Computed values

At the PBEsol level, Co2NiAl3 (space group P3m1) (remark: without LO-TO splitting) shows a highest-frequency Γ mode without LO–TO splitting of 362 cm⁻¹.